crystal, system, theory, remark, isotropic ³³S hyperfine constant [MHz], dipolar part T of the ³³S hyperfine tensor (A∥ = A_iso + 2T) [MHz]
Si, "S_{Si}-H_{i} associate, charge 0, spin 1/2, about C3v symmetry, nucleus: S with 3 Si at 2.33 to 2.34 Å, part of the defect, 2.33 Å from the atom with the most spin", PBEsol on HSE06 geometries, the cell is far too small for this state; the isotropic part lacks core polarization, 128, 1.55
monoclinic HfO2, "Ca_{Hf}-S_{O} associate, charge -1, spin 1/2, on the O site with 3 Hf at a mean 2.08 Å, about C1 symmetry, nucleus: S with 2 O at 2.35 to 2.57 Å, 3 Hf at 2.43 to 2.75 Å and 1 Ca at 2.90 Å, part of the defect and with the most spin", PBEsol on HSE06 geometries, this charge is never the stable one; the isotropic part lacks core polarization, 26.0, 56.3